DFT results

PtCo2Si6 in Immm, neutral Pt interstitial, 36-atom cell; GGA-PBE; largest displacement of a host atom: 2.659 Å
Ag2 Cr3 S6 Te1 in P6̄2m; GGA-PBEsol; ΔEf: -0.51 eV/atom
ThCu2H2 in P6/mmm, neutral Cu vacancy, 30-atom cell; r²SCAN; largest displacement of a host atom: 0.291 Å
Cd2 Hg1 S3 in Cm; GGA-PBE; theoretical maximum gap around the Fermi energy: 0.508 eV; theoretical HOMO-LUMO energy gap ΔEHL: 0.508 eV
Mg1 S1 Se4 Zn4 in R3m; PET-OMat-S (machine-learned potential); cell volume per atom: 23.6 Å³ per atom
PbSiGe2 in R3m, (11-20) surface, 4.2 Å film; GGA-PBEsol; specific surface energy: 0.64 J m⁻²
Cd2 Hg1 Se1 Te2 (112̄0) surface in P3m1, slab thickness = 6.7 Å; HSE06; ionization potential: 5.69 eV
Hf1 N4 Nb2 Ta1 (112̄0) surface in P3m1, slab thickness = 4.5 Å; GGA-PBEsol (remark: doubtful: it includes the strain energy of another functional's geometry); specific surface energy: 2.86 J m⁻²
Cl4 N4 Ti3 Zr1 in Cmm2, 2D form, 1 ML; PBE+D3(BJ); cleavage energy: 0.27 J m⁻²
potassium niobate in Amm2, neutral vacancy on the oxygen sublattice (5-fold site), 30-atom supercell, elemental reference states; GGA-PBEsol; formation energy: 5.49 eV
Mo1 S4 W1 in Pmma, 2D form, 1 ML; LDA; E_vac − E_CBM: 4.29 eV
Hg2 S1 Se2 Te1 Zn2 in R3m; r2SCAN+D3(BJ); ΔEf: -0.44 eV/atom
Au1 Li1 O1 (100) surface in I4/mmm, slab thickness = 4.6 Å; GGA-PBE; specific surface energy: 1.48 J m⁻²
O1 Te2 Y2 (112̄0) surface in P6̄m2, slab thickness = 6.0 Å; HSE06@PBE; theoretical band-gap energy: 1.65 eV
α-NaHg (001) surface, slab thickness = 5.4 Å; r²SCAN; electronic density of states near the Fermi level (within about 0.2 eV): 0.428 states/eV per atom
lithium hexafluorotitanate (001) surface in P4₂/mnm, slab thickness = 18.1 Å; r²SCAN; mean NN distance: 1.891 Å; slab thickness d between the centres of the outermost atoms: 16.01 Å; minimum interatomic distance: 1.855 Å